First-principles data

Task: estimate the GGA-PBE result for rock-salt YbS (Fm-3m) (remark: doubtful; without LO-TO splitting).
Answer: top zone-centre optical mode 187 cm^-1
When YbS (Fm-3m) is measured, the zone-centre TO phonon is 199 cm⁻¹ (IR).